Computed values

compound; space group; case; theory; result
Fe7PtNi6; P4/mmm; Mn substituting for Fe (site 1 of 4), 14.3% Mn; PBEsol; "density of states within about 0.4 eV of the Fermi level 0.911 states/eV per atom; spin polarisation near the Fermi level -17.12 %; net spin moment of the cell 21.22 μB; largest spin moment on one atom 2.650 μB"
A15 Mo3Si; Pm-3n; Ti substituting for Si, 1 in 8; r2SCAN+D3(BJ)-ATM+SOC; density of states within about 0.4 eV of the Fermi level 0.493 states/eV per atom
Ni3Zn4; P63/m; neutral V_{Ni} center, supercell size: 28 atoms; WC; density of states within about 0.4 eV of the Fermi level 0.551 states/eV per atom
Ti9Zn3C2N; P-3m1; -; HSE06; density of states within about 0.4 eV of the Fermi level 0.446 states/eV per atom